Ta2GeO6 in Cc, Se atom occupying an O lattice site (Se_O) (site 4 of 6), 1 in every 24 substituted | hybrid DFT (HSE06) | a: 17.29 Å | length of lattice vector b: 4.962 Å | unit-cell parameter c: 5.645 Å | average nearest-neighbor distance at the 3-coordinate dopant site: 2.469 Å | relative change in volume per atom: 5.976 %
KPdH(100) surface in Cmcm, 8.2 Å thick film | r²SCAN+SOC | CBM depth below vacuum: 2.50 eV
BaMgAu in P4/nmm | r²SCAN+SOC | volume per atom: 29.8 A^3/atom
Pt3Ni5 in C2/m, Pb atom occupying a Pt lattice site (Pb_Pt) (site 2 of 2), 1 in every 9 substituted | DFT (PBEsol) | near-Fermi-level density of states (DOS, window half-width ≈ 0.4 eV): 1.453 states/eV per atom | spin polarisation of the electronic states near the Fermi level: -50.35 % | total spin moment per cell: 10.83 μB | max. atomic spin moment ms: 0.727 μB
NbRhAl2(110) surface in P4/mmm, 8.3 Å thick film | DFT (PBEsol) | workfunction: 4.42 eV
B20 NiSi in P213, Co substituting for Ni, 12.5% Co | DFT (PBEsol) | near-Fermi-level density of states (DOS, window half-width ≈ 0.4 eV): 0.338 states/eV per atom
Ca3Al2P4 in C2/c, Ge substituting for P (6-fold site), 1 in 16 | DFT (PBEsol) | total spin moment per cell: 0.926 μB | max. atomic spin moment ms: 0.198 μB
CdSnAsSb in I2_12_12_1 | hybrid DFT (HSE06) | heat of formation: -0.13 eV/atom